Relaxed structures from a DFT study of interstitial H near the interface of HfO2/SiO2 on Si0.75Ge0.25(001) strained to Si

They can include metastable forms and reference structures, such as a clean host or a free molecule. Learned potentials proposed many of the starting structures, and made any amorphous part.

A periodic cell (Ge22H5Hf33O130Si100, charge -1), relaxed in r2SCAN:
290
Lattice="10.8885 0 0 0 10.8885 0 1.0626 -0.3853 38.1647" pbc="T T T"
O 2.852 2.786 0.082
O 8.323 8.154 0.126
Si 4.059 3.883 0.224
Si 9.488 9.29 0.2
Si 1.605 1.768 0.34
Si 2.012 7.082 0.3
Si 4.082 9.412 0.288
Si 7.216 7 0.409
Si 7.514 1.823 0.495
Si 9.156 3.595 0.492
Si 0.259 8.165 1.505
Ge 2.843 0.081 1.554
Si 8.533 0.075 1.64
Si 5.691 2.802 1.614
Si 3.088 5.532 1.642
Ge 5.604 8.207 1.637
Ge 8.32 5.415 1.742
Ge 0.082 2.783 1.773
Si 4.311 1.405 2.948
Ge 1.575 4.24 3.005
Si 9.825 6.819 2.971
Si 1.534 9.548 2.982
Ge 7.038 9.642 2.977
Si 6.931 4.119 3.143
Si 4.351 6.833 3.117
Si 9.782 1.321 3.182
Si 5.635 0.074 4.382
Si 8.364 2.743 4.437
Ge 2.951 2.769 4.368
Si 0.223 5.54 4.444
Si 2.931 8.229 4.38
Ge 8.422 8.192 4.36
Si 0.275 -0.012 4.481
Si 5.669 5.504 4.524
Si 1.607 1.403 5.814
Si 6.995 1.4 5.767
Si 4.277 4.139 5.798
Si 9.755 4.129 5.788
Si 1.587 6.885 5.77
Si 7.06 6.864 5.835
Si 4.306 9.582 5.778
Si 9.758 9.555 5.789
Ge 8.375 0.04 7.157
Si 2.989 0.081 7.175
Si 0.232 2.771 7.173
Ge 5.633 2.754 7.158
Ge 2.929 5.517 7.181
Si 8.434 5.51 7.181
Ge 0.206 8.187 7.183
Si 5.68 8.232 7.179
Si 9.761 1.409 8.543
Si 4.314 1.408 8.601
Si 1.564 4.141 8.57
Ge 7.023 4.159 8.552
Si 9.748 6.839 8.61
Si 4.339 6.862 8.563
Ge 1.596 9.609 8.555
Si 7.027 9.572 8.586
Si 11.067 0.043 9.928
Si 2.971 2.828 9.923
Si 5.701 0.063 9.957
Ge 8.385 2.744 9.963
Si 5.664 5.514 9.958
Si 11.122 5.498 9.968
Ge 2.988 8.224 9.975
Si 8.394 8.225 9.962
Si 1.584 1.424 11.163
Si 9.725 4.166 11.299
Si 7.02 6.872 11.308
Si 4.383 9.607 11.332
Si 7.026 1.38 11.403
Si 4.334 4.165 11.366
Si 1.581 6.867 11.351
Si 9.737 9.578 11.376
Ge 11.081 2.71 12.549
Ge 2.941 0.114 12.579
Ge 8.377 5.534 12.725
Si 3.013 5.603 12.712
Si 11.135 8.235 12.741
Si 8.37 0.015 12.801
Si 5.686 2.776 12.76
Ge 5.719 8.229 12.771
Ge 1.591 4.139 13.869
Si 1.654 9.619 14.016
Si 4.321 1.379 14.077
Si 9.794 1.366 14.059
Si 9.786 6.895 14.141
Si 7.007 4.144 14.159
Si 4.268 6.967 14.217
Ge 7.087 9.561 14.363
Si 2.675 2.576 15.205
Si 8.723 2.998 15.311
Si 10.95 5.232 15.266
Si 0.528 0.261 15.377
Si 3.352 8.835 15.444
Si 5.125 10.487 15.4
Si 5.854 5.776 15.459
O 1.57 1.486 15.676
Si 8.273 7.859 15.679
O 9.839 4.113 15.803
O 7.066 6.78 15.896
H 0.675 8.318 16.294
H 0.836 5.781 16.392
O 8.165 2.22 16.639
O 3.066 3.371 16.567
H 5.394 0.052 16.795
O 11.147 10.506 16.836
O 5.146 5.376 16.876
O 2.769 8.809 16.973
O 8.854 8.085 17.197
Si 1.167 9.212 17.492
Si 2.576 3.353 18.109
O 6.458 3.497 18.1
Si 7.865 2.695 18.153
O 10.021 5.916 18.181
O 1.061 3.973 18.252
Si 5.301 4.612 18.281
Si 9.769 7.51 18.425
O 11.14 8.316 18.583
O 2.635 1.85 18.658
O 9.216 3.466 18.654
O 3.82 4.169 18.806
Si 10.493 4.491 18.807
O 1.854 10.179 18.768
O 7.508 1.442 19.089
Si 1.991 0.659 19.547
O 5.925 5.549 19.454
O 8.923 7.672 19.85
O 11.416 1.276 19.997
O 6.667 10.037 20.132
Si 7.531 0.513 20.395
O 10.7 4.718 20.391
O 9.11 0.205 20.657
O 2.869 0.546 20.934
Si 6.356 5.144 20.962
Si 10.399 1 21.184
O 7.799 4.487 21.244
Si 9.143 7.945 21.426
Hf 5.972 8.747 21.428
O 5.25 4.112 21.589
O 6.342 6.606 21.687
O 7.027 1.206 21.762
O 3.221 5.73 21.816
O 10.282 8.926 21.834
Hf 9.685 4.425 21.979
O 10.02 2.376 22.053
O 4.13 8.193 22.067
O 7.791 8.515 22.246
O 2.797 3.121 22.279
Si 3.848 4.329 22.326
O 9.288 6.536 22.285
O 1.522 7.675 22.305
O 11.103 0.263 22.458
Si 2.982 7.153 22.529
O 5.397 10.213 22.706
Hf 3.074 1.005 22.814
O 11.253 4.778 23.307
Hf 0.681 9.212 23.282
O 2.585 9.942 23.426
Hf 7.529 6.589 23.508
Hf 6.541 0.812 23.642
O 4.832 1.872 23.693
O 1.581 1.789 23.886
O 3.806 4.542 23.993
O 6.427 4.948 23.987
Hf 10.42 1.511 24.079
O 8.821 4.821 24.131
O 8.384 1.937 24.151
O 3.304 7.159 24.206
O 5.836 7.555 24.235
Hf 1.812 3.793 24.322
Hf 4.415 9.162 24.273
O 11.435 7.803 24.821
Hf 10.393 6.008 24.875
O 10.618 10.579 24.876
O 8.691 7.419 24.952
O 6.205 10.108 25.024
Hf 4.995 5.866 25.147
Hf 7.47 3.557 25.169
O 3.705 0.263 25.26
O 10.971 3.019 25.409
O 1.337 5.443 25.621
O 6.533 1.633 25.662
Hf 4.489 2.139 25.829
O 2.681 2.981 26.057
O 5.547 3.957 26.105
Hf 2.122 7.278 26.165
O 3.683 8.72 26.187
O 6.666 6.231 26.487
O 3.717 5.973 26.671
O 8.585 9.738 26.671
O 9.761 5.966 26.762
Hf 6.804 -0.272 26.88
Hf 8.269 7.549 26.937
Hf 10.506 10.392 26.933
O 1.438 0.739 27.02
O 1.254 9.086 27.031
O 7.962 3.715 27.065
Hf 3.005 10.43 27.067
O 9.905 1.418 27.198
Hf 0.916 2.68 27.304
O 4.659 0.891 27.517
O 6.466 8.801 27.707
Hf 6.479 4.881 28.05
O 1.905 6.865 28.23
O 9.942 7.91 28.18
O 7.235 1.106 28.326
O 10.363 3.879 28.354
Hf 8.85 2.461 28.529
O 2.21 3.76 28.481
O 4.869 3.668 28.657
Hf 3.354 5.441 28.657
O 7.998 6.132 28.709
Hf 9.932 5.823 28.897
O 5.194 6.377 29.004
O 2.751 9.671 29.038
O 10.595 10.301 29.027
Hf 11.693 8.479 29.132
Hf 5.565 1.851 29.344
O 0.898 1.836 29.518
Hf 5.743 8.31 29.539
O 7.272 3.432 29.559
O 5.381 10.461 29.818
O 3.701 1.476 30.061
O 11.037 6.906 30.275
O 9.245 1.84 30.428
Hf 2.333 2.941 30.357
O 2.866 5.09 30.546
O 7.361 8.19 30.522
Hf 10.872 0.457 30.738
Hf 3.58 10.334 30.681
O 9.516 4.625 30.896
O 0.891 9.33 31.044
O 4.391 8.446 31.055
O 5.83 2.468 31.395
Hf 7.901 3.209 31.544
O 1.922 0.821 31.767
O 1.035 3.651 31.82
Si 10.555 4.468 32.114
Si 7.69 8.382 32.091
O 3.484 3.355 32.229
O 7.056 4.899 32.231
Hf 11.142 7.836 32.293
O 9.861 0.069 32.441
O 2.372 7.182 32.419
O 9.149 7.818 32.36
O 7.442 9.927 32.479
Hf 2.489 5.153 32.62
Si 4.813 2.571 32.669
O 7.786 1.681 32.794
O 11.212 5.781 32.779
O 6.482 7.563 32.907
O 3.191 9.809 32.865
O 4.239 1.091 33.049
Si 8.389 0.222 33.086
O 4.709 5.915 33.103
Hf 4.036 7.922 33.112
Si 2.727 0.447 33.153
O 9.738 3.558 33.221
Si 6.359 5.911 33.245
O 5.427 3.293 34
O 11.184 8.697 34.083
O 1.911 0.76 34.476
O 2.421 5.173 34.586
O 8.246 0.044 34.712
O 7.173 5.82 34.659
Si 9.963 3.416 34.879
O 3.4 7.589 34.974
O 11.492 2.867 35.216
O 8.772 2.489 35.421
O 9.624 4.897 35.419
O 9.247 7.455 35.395
O 3.474 2.53 35.483
Si 5.102 2.783 35.531
Si 10.747 8.124 35.519
Si 1.944 1.947 35.591
Si 8.477 6.046 35.616
Si 2.425 6.429 35.603
Si 7.791 1.222 35.721
O 6.178 1.549 35.674
O 11.806 6.958 35.886
O 5.442 3.788 36.774
O 10.813 9.207 36.761
O 1.856 1.267 37.059
O 2.844 5.87 37.076
O 7.87 5.982 37.121
O 8.118 0.767 37.226
H 5.795 9.602 37.245
H 10.716 3.647 37.338
O 4.033 7.928 37.969

A periodic cell (Ge22H5Hf33O130Si100, charge -1), relaxed in r2SCAN:
290
Lattice="10.8885 0 0 0 10.8885 0 1.0626 -0.3853 38.1647" pbc="T T T"
O 2.85 2.773 0.082
O 8.319 8.147 0.126
Si 4.054 3.874 0.222
Si 9.484 9.283 0.192
Si 1.599 1.759 0.328
Si 2.006 7.066 0.282
Si 4.08 9.396 0.276
Si 7.213 6.992 0.401
Si 7.511 1.814 0.479
Si 9.154 3.583 0.481
Ge 2.837 0.066 1.536
Si 0.255 8.151 1.49
Si 8.525 0.064 1.628
Si 5.688 2.787 1.603
Si 3.077 5.519 1.634
Ge 5.599 8.192 1.631
Ge 8.315 5.401 1.729
Ge 0.076 2.766 1.766
Si 4.307 1.385 2.932
Ge 1.57 4.222 2.996
Si 9.822 6.802 2.956
Si 1.531 9.531 2.965
Ge 7.033 9.626 2.967
Si 6.929 4.103 3.129
Si 4.345 6.815 3.108
Si 9.775 1.303 3.172
Ge 8.418 8.171 4.344
Si 5.627 0.054 4.37
Ge 2.947 2.746 4.354
Si 8.357 2.727 4.424
Si 0.216 5.521 4.431
Si 2.924 8.211 4.367
Si 0.272 -0.036 4.465
Si 5.665 5.482 4.51
Si 1.604 1.376 5.8
Si 6.988 1.382 5.751
Si 4.276 4.113 5.783
Si 9.75 4.109 5.775
Si 7.057 6.84 5.819
Si 1.58 6.865 5.754
Si 9.757 9.529 5.773
Si 4.3 9.56 5.765
Ge 8.373 0.02 7.13
Ge 5.625 2.725 7.15
Si 2.982 0.052 7.166
Si 0.226 2.744 7.153
Ge 2.925 5.493 7.156
Si 8.428 5.485 7.17
Si 5.674 8.206 7.16
Ge 11.086 8.159 7.173
Si 9.757 1.381 8.523
Si 1.566 4.112 8.54
Ge 7.02 4.128 8.538
Si 4.335 6.831 8.542
Ge 1.589 9.577 8.546
Si 4.308 1.375 8.596
Si 9.741 6.81 8.604
Si 7.026 9.553 8.551
Si 5.708 0.025 9.941
Si 11.059 0.018 9.913
Ge 8.377 2.705 9.948
Si 2.96 2.802 9.906
Si 5.655 5.482 9.938
Si 11.124 5.452 9.944
Si 8.38 8.214 9.935
Ge 2.983 8.184 9.96
Si 1.565 1.408 11.151
Si 4.333 4.123 11.348
Si 9.734 4.114 11.274
Si 1.586 6.809 11.33
Si 7.002 6.863 11.269
Si 4.392 9.56 11.31
Si 7.025 1.339 11.398
Si 9.716 9.566 11.359
Ge 2.98 0.117 12.524
Ge 11.051 2.651 12.574
Ge 8.376 5.516 12.636
Si 5.688 2.739 12.745
Si 3.01 5.538 12.707
Si 11.119 8.193 12.676
Si 8.363 -0.009 12.826
Ge 5.694 8.174 12.779
Ge 1.595 4.069 13.868
Si 1.668 9.593 13.886
Si 4.323 1.342 14.086
Si 9.759 1.341 14.138
Si 7.047 4.138 14.064
Si 9.769 6.857 14.066
Si 4.262 6.878 14.239
Ge 7.059 9.513 14.365
Si 2.653 2.494 15.229
Si 10.984 5.245 15.219
Si 0.551 0.157 15.32
Si 8.709 3.067 15.345
Si 3.286 8.769 15.37
Si 5.082 10.421 15.409
Si 5.887 5.67 15.456
Si 8.263 7.796 15.636
O 1.596 1.348 15.727
O 9.893 4.138 15.771
O 7.06 6.729 15.887
H 0.872 5.871 16.313
O 7.981 2.523 16.627
O 3.035 3.308 16.572
O 11.208 10.217 16.724
H 5.314 -0.035 16.816
O 5.266 5.132 16.848
O 2.517 8.67 16.847
O 8.928 8.004 17.123
Si 1.28 9.322 17.703
H 7.955 0.882 18.127
Si 2.564 3.328 18.122
O 10.01 5.778 18.091
O 6.2 3.029 18.159
O 1.015 3.846 18.231
Si 7.747 2.349 18.326
Si 5.33 4.355 18.271
Si 9.826 7.369 18.331
O 11.257 8.135 18.327
O 2.731 1.824 18.687
O 9.165 3.289 18.687
O 3.772 4.203 18.792
Si 10.407 4.327 18.762
O 1.906 10.215 18.903
O 6.099 5.324 19.344
Si 2.104 0.738 19.691
O 9.088 7.589 19.785
O 7.349 2.019 20.028
O 0.657 1.362 20.089
O 6.641 10.169 20.153
O 9.231 0.267 20.345
O 10.658 4.689 20.324
Si 7.63 0.549 20.584
Si 6.326 5.246 20.927
O 2.976 0.564 21.04
Si 10.391 1.042 21.141
Si 9.284 7.936 21.356
O 7.778 4.838 21.53
O 6.186 6.761 21.521
O 5.263 4.194 21.592
Hf 6.017 8.95 21.551
O 10.382 8.997 21.654
O 3.25 5.804 21.817
O 9.957 2.4 22.017
Hf 9.735 4.45 21.967
O 4.13 8.334 22.071
O 7.883 8.442 22.114
O 7.546 0.483 22.211
O 2.872 3.154 22.342
O 9.507 6.607 22.326
O 1.544 7.737 22.288
Si 3.877 4.407 22.357
O 10.985 0.29 22.459
Si 3.014 7.24 22.507
O 5.186 10.454 22.802
Hf 3.214 1.03 22.947
Hf 0.653 9.266 23.247
O 11.279 4.765 23.274
Hf 7.557 6.558 23.307
O 2.52 9.993 23.494
O 4.948 2.03 23.814
Hf 6.569 0.797 23.866
O 1.58 1.797 23.853
O 3.807 4.651 24.012
O 6.426 5.024 23.987
Hf 10.401 1.552 24.054
O 8.839 4.836 24.097
O 5.864 7.63 24.099
O 8.374 2.047 24.23
O 3.312 7.245 24.195
Hf 1.841 3.803 24.318
Hf 4.381 9.204 24.285
Hf 10.384 6.06 24.801
O 11.405 7.861 24.788
O 8.617 7.395 24.866
O 10.578 10.63 24.873
Hf 5.029 5.978 25.122
O 6.206 10.093 25.1
O 3.729 0.356 25.236
Hf 7.489 3.642 25.167
O 10.991 3.046 25.401
O 1.328 5.497 25.573
O 6.578 1.64 25.827
Hf 4.538 2.228 25.925
O 2.697 3.012 26.057
O 5.568 4.035 26.101
Hf 2.1 7.317 26.133
O 3.674 8.771 26.188
O 6.634 6.297 26.494
O 3.712 6.032 26.642
O 9.751 6.017 26.701
O 8.565 9.766 26.676
Hf 8.259 7.572 26.866
Hf 10.485 10.427 26.918
Hf 6.783 -0.253 26.983
O 1.424 0.773 26.999
O 1.24 9.125 27.01
O 7.969 3.77 27.077
Hf 2.993 10.477 27.051
O 9.898 1.456 27.216
Hf 0.902 2.711 27.288
O 4.661 0.873 27.55
O 6.46 8.794 27.734
Hf 6.465 4.908 28.035
O 9.942 7.943 28.142
O 1.877 6.889 28.203
O 10.367 3.926 28.341
O 7.26 1.103 28.421
Hf 8.848 2.512 28.536
O 2.209 3.786 28.464
O 4.87 3.63 28.591
Hf 3.321 5.478 28.615
O 7.994 6.165 28.676
Hf 9.925 5.876 28.853
O 5.174 6.366 29.005
O 2.735 9.706 29.011
O 10.583 10.333 29.022
Hf 11.678 8.518 29.11
Hf 5.57 1.869 29.373
O 0.905 1.863 29.506
Hf 5.737 8.296 29.549
O 7.258 3.469 29.567
O 5.373 10.452 29.824
O 3.704 1.492 30.078
Hf 2.337 2.968 30.342
O 11.015 6.95 30.257
O 9.262 1.896 30.435
O 2.874 5.115 30.521
O 7.351 8.178 30.536
Hf 10.871 0.491 30.727
Hf 3.564 10.339 30.666
O 9.502 4.662 30.887
O 4.362 8.446 31.046
O 0.903 9.361 31.031
O 5.824 2.502 31.405
Hf 7.902 3.247 31.543
O 1.914 0.849 31.766
O 1.031 3.687 31.793
Si 10.549 4.499 32.094
Si 7.681 8.404 32.099
O 3.476 3.386 32.223
O 7.052 4.934 32.232
Hf 11.134 7.868 32.275
O 9.854 0.084 32.424
O 2.361 7.213 32.414
O 9.143 7.851 32.375
O 7.43 9.955 32.459
Hf 2.48 5.185 32.593
Si 4.802 2.604 32.673
O 7.787 1.709 32.785
O 11.206 5.811 32.759
O 6.472 7.596 32.926
O 3.198 9.837 32.858
Si 8.383 0.245 33.066
Si 2.724 0.474 33.145
O 4.231 1.128 33.065
O 4.7 5.942 33.094
Hf 4.027 7.947 33.108
O 9.742 3.584 33.208
Si 6.348 5.939 33.246
O 5.417 3.327 34.004
O 11.184 8.71 34.079
O 1.906 0.774 34.471
O 2.41 5.185 34.563
O 8.24 0.06 34.693
O 7.162 5.836 34.661
Si 9.962 3.433 34.864
O 3.39 7.6 34.971
O 11.489 2.882 35.211
O 8.773 2.503 35.409
O 9.619 4.91 35.412
O 9.241 7.467 35.394
O 3.468 2.546 35.489
Si 5.096 2.799 35.528
Si 10.743 8.131 35.508
Si 1.938 1.961 35.584
Si 8.471 6.057 35.608
Si 2.416 6.433 35.587
Si 7.788 1.236 35.702
O 6.176 1.567 35.663
O 11.798 6.963 35.881
O 5.437 3.794 36.779
O 10.808 9.209 36.758
O 1.847 1.274 37.05
O 2.836 5.862 37.057
O 7.865 5.982 37.115
O 8.116 0.771 37.207
H 5.799 9.583 37.236
H 10.72 3.637 37.331
O 4.033 7.91 37.961

A periodic cell (Ge22H5Hf33O130Si100, charge +1), relaxed in r2SCAN:
290
Lattice="10.8885 0 0 0 10.8885 0 1.0626 -0.3853 38.1647" pbc="T T T"
O 2.838 2.778 0.102
O 8.301 8.15 0.15
Si 4.048 3.871 0.217
Si 9.474 9.278 0.194
Si 1.589 1.759 0.323
Si 1.996 7.062 0.286
Si 4.067 9.4 0.273
Si 7.202 6.986 0.396
Si 7.502 1.809 0.478
Si 9.141 3.581 0.479
Ge 2.822 0.067 1.537
Si 0.24 8.144 1.494
Si 8.514 0.061 1.632
Si 5.677 2.783 1.601
Si 3.068 5.513 1.635
Ge 5.582 8.187 1.627
Ge 8.3 5.396 1.732
Ge 0.06 2.762 1.764
Si 4.292 1.385 2.927
Ge 1.552 4.221 2.989
Si 9.805 6.796 2.954
Si 1.513 9.53 2.96
Ge 7.017 9.62 2.961
Si 6.91 4.1 3.128
Si 4.327 6.817 3.105
Si 9.758 1.304 3.172
Ge 8.4 8.165 4.345
Si 5.605 0.046 4.362
Ge 2.926 2.742 4.35
Si 8.338 2.724 4.423
Si 0.195 5.511 4.431
Si 2.9 8.21 4.362
Si 0.253 -0.036 4.461
Si 5.643 5.484 4.504
Si 6.964 1.374 5.739
Si 1.553 6.866 5.747
Si 1.576 1.378 5.794
Si 4.248 4.122 5.772
Si 9.725 4.104 5.775
Si 7.034 6.836 5.816
Si 9.735 9.535 5.767
Si 4.273 9.557 5.756
Ge 8.346 0.017 7.128
Ge 5.596 2.724 7.122
Si 5.646 8.204 7.15
Si 2.955 0.05 7.157
Si 0.198 2.739 7.156
Ge 2.888 5.488 7.153
Si 8.399 5.476 7.166
Ge 11.058 8.154 7.172
Si 9.728 1.373 8.522
Si 1.527 4.115 8.544
Ge 6.997 4.104 8.527
Si 4.313 6.824 8.529
Si 6.993 9.546 8.543
Ge 1.55 9.591 8.538
Si 4.275 1.391 8.566
Si 9.706 6.806 8.595
Si 11.011 0.007 9.924
Si 5.692 0.065 9.901
Si 2.925 2.796 9.894
Si 5.604 5.436 9.913
Si 11.075 5.456 9.945
Ge 2.943 8.153 9.948
Si 8.338 8.2 9.928
Ge 8.355 2.696 9.961
Si 1.505 1.432 11.132
Si 4.294 9.675 11.234
Si 9.673 4.143 11.29
Si 1.537 6.808 11.334
Si 6.961 6.825 11.255
Si 6.985 1.343 11.411
Si 4.293 4.102 11.353
Si 9.662 9.54 11.358
Ge 2.888 0.146 12.526
Ge 5.389 8.049 12.526
Ge 11.03 2.699 12.561
Si 2.955 5.52 12.689
Ge 8.298 5.493 12.717
Si 11.066 8.18 12.68
Si 8.307 -0.044 12.812
Si 5.638 2.726 12.776
Ge 1.562 4.07 13.913
Si 1.601 9.597 13.876
Si 4.266 1.312 14.085
Si 9.748 1.327 14.053
Si 9.725 6.856 14.088
Si 6.965 4.098 14.172
Si 4.184 6.894 14.224
Ge 7.293 9.866 14.827
Si 10.915 5.226 15.246
Si 0.51 0.173 15.318
Si 2.631 2.487 15.259
Si 8.705 2.972 15.34
Si 3.2 8.757 15.355
Si 4.988 10.371 15.409
Si 5.84 5.757 15.463
O 1.54 1.37 15.746
Si 8.277 7.835 15.681
H 7.889 0.007 15.813
O 9.815 4.107 15.788
O 7.045 6.785 15.834
H 0.785 5.848 16.35
O 3.074 3.285 16.592
O 8.184 2.219 16.684
O 11.154 10.232 16.714
H 5.095 -0.05 16.823
O 2.429 8.635 16.819
O 5.12 5.43 16.882
O 8.905 8.006 17.177
Si 1.249 9.362 17.702
O 6.501 3.585 18.044
Si 2.613 3.365 18.148
Si 7.869 2.726 18.195
O 1.088 3.955 18.247
O 10.072 5.879 18.194
Si 5.329 4.669 18.296
Si 9.802 7.458 18.422
O 11.215 8.245 18.414
O 9.252 3.446 18.678
O 2.712 1.888 18.762
O 3.844 4.219 18.795
O 1.958 10.273 18.826
Si 10.532 4.462 18.854
O 7.43 1.508 19.133
O 5.954 5.597 19.461
Si 2.076 0.75 19.705
O 9.005 7.701 19.83
O 0.578 1.28 20.06
O 6.676 10.063 20.145
Si 7.536 0.541 20.42
O 10.759 4.71 20.418
O 9.137 0.265 20.577
O 2.937 0.543 21.045
Si 6.399 5.193 20.976
Si 10.394 1.03 21.222
O 7.844 4.528 21.22
Si 9.2 7.981 21.422
Hf 6.005 8.799 21.49
O 5.294 4.157 21.592
O 6.402 6.661 21.683
O 10.376 8.947 21.747
O 7.088 1.199 21.815
O 3.255 5.744 21.825
Hf 9.716 4.452 22.017
O 4.155 8.216 22.035
O 10.028 2.409 22.067
O 7.864 8.573 22.24
O 2.868 3.123 22.321
O 9.329 6.572 22.271
O 1.556 7.688 22.31
Si 3.897 4.353 22.353
O 11.041 0.27 22.5
Si 3.019 7.174 22.531
O 5.389 10.274 22.745
Hf 3.16 1.021 22.96
O 11.297 4.803 23.315
Hf 0.701 9.223 23.291
Hf 7.583 6.634 23.52
O 2.59 9.942 23.455
Hf 6.586 0.839 23.708
O 4.912 1.95 23.752
O 1.595 1.802 23.892
O 3.844 4.588 24.01
O 6.474 4.999 23.981
Hf 10.439 1.526 24.128
O 8.863 4.85 24.12
O 8.413 1.971 24.173
O 3.351 7.197 24.207
O 5.88 7.609 24.21
Hf 1.852 3.816 24.34
Hf 4.439 9.185 24.298
O 11.469 7.815 24.822
Hf 10.434 6.021 24.903
O 10.641 10.587 24.898
O 8.739 7.445 24.963
Hf 5.039 5.91 25.148
O 6.223 10.136 25.058
O 3.718 0.326 25.218
Hf 7.504 3.594 25.18
O 11.005 3.06 25.421
O 1.384 5.467 25.633
O 6.585 1.658 25.715
Hf 4.545 2.187 25.89
O 2.72 2.998 26.062
O 5.588 3.999 26.092
Hf 2.158 7.304 26.175
O 3.717 8.761 26.196
O 6.705 6.256 26.483
O 3.762 6.011 26.672
O 8.604 9.757 26.689
O 9.794 5.979 26.777
Hf 6.82 -0.261 26.925
O 1.456 0.763 27.012
Hf 8.299 7.574 26.955
O 1.28 9.105 27.032
Hf 10.522 10.407 26.953
O 7.997 3.743 27.071
Hf 3.019 10.461 27.069
O 9.924 1.44 27.193
Hf 0.938 2.702 27.32
O 4.691 0.874 27.517
O 6.497 8.797 27.721
Hf 6.51 4.902 28.055
O 1.943 6.887 28.234
O 9.973 7.93 28.188
O 7.267 1.116 28.357
O 10.39 3.897 28.367
Hf 8.877 2.479 28.54
O 2.242 3.774 28.483
O 4.905 3.65 28.612
Hf 3.378 5.456 28.655
O 8.023 6.157 28.712
Hf 9.956 5.838 28.915
O 5.223 6.371 29.011
O 2.769 9.705 29.028
O 10.619 10.319 29.036
Hf 0.834 8.497 29.139
Hf 5.597 1.865 29.364
O 0.922 1.851 29.51
O 7.297 3.453 29.565
Hf 5.765 8.31 29.55
O 5.407 10.464 29.819
O 3.729 1.49 30.061
O 11.068 6.922 30.281
O 9.274 1.865 30.438
Hf 2.354 2.951 30.361
O 2.903 5.097 30.543
O 7.381 8.188 30.529
Hf 10.896 0.474 30.746
Hf 3.605 10.345 30.679
O 9.533 4.651 30.898
O 0.919 9.347 31.048
O 4.399 8.451 31.051
O 5.849 2.487 31.4
Hf 7.925 3.227 31.552
O 1.945 0.843 31.764
O 1.051 3.674 31.813
Si 10.572 4.489 32.114
Si 7.706 8.39 32.098
O 3.497 3.364 32.233
O 7.069 4.913 32.231
Hf 11.158 7.852 32.294
O 9.877 0.076 32.44
O 2.386 7.198 32.422
O 9.166 7.829 32.372
O 7.454 9.938 32.47
Hf 2.508 5.169 32.613
Si 4.828 2.585 32.671
O 7.803 1.694 32.798
O 11.227 5.798 32.786
O 6.493 7.576 32.913
O 3.211 9.823 32.863
Si 8.403 0.23 33.078
Si 2.746 0.461 33.149
O 4.259 1.105 33.056
O 4.716 5.927 33.099
Hf 4.049 7.937 33.114
O 9.75 3.572 33.215
Si 6.366 5.923 33.24
O 5.436 3.309 34.005
O 11.198 8.705 34.092
O 1.92 0.768 34.469
O 2.427 5.171 34.582
O 8.256 0.045 34.705
O 7.176 5.824 34.658
Si 9.969 3.42 34.87
O 3.411 7.589 34.98
O 11.496 2.874 35.218
O 8.783 2.492 35.425
O 9.63 4.898 35.423
O 9.254 7.455 35.407
O 3.48 2.533 35.496
Si 5.106 2.786 35.525
Si 10.755 8.121 35.516
Si 1.946 1.954 35.579
Si 8.482 6.045 35.606
Si 2.431 6.427 35.593
Si 7.796 1.224 35.705
O 6.184 1.555 35.674
O 11.816 6.962 35.899
O 5.439 3.783 36.782
O 10.807 9.201 36.769
O 1.846 1.268 37.05
O 2.843 5.852 37.069
O 7.867 5.972 37.115
O 8.114 0.756 37.215
H 5.784 9.588 37.235
H 10.717 3.646 37.338
O 4.013 7.916 37.978
